{"formula": "HfOsSi", "sg": "P6̄2m", "case": "under uniaxial strain of -1.2% in the [112̄0] direction", "xc": "r2SCAN", "a-axis length [Å]": 6.591, "cell length c [Å]": 3.738, "calculated density [g/cc]": 14.16, "average nearest-neighbour interatomic distance [Å]": 2.562, "min. Si–1NN distance [Å]": 2.465, "maximum first-shell bond length around silicon [Å]": 2.747}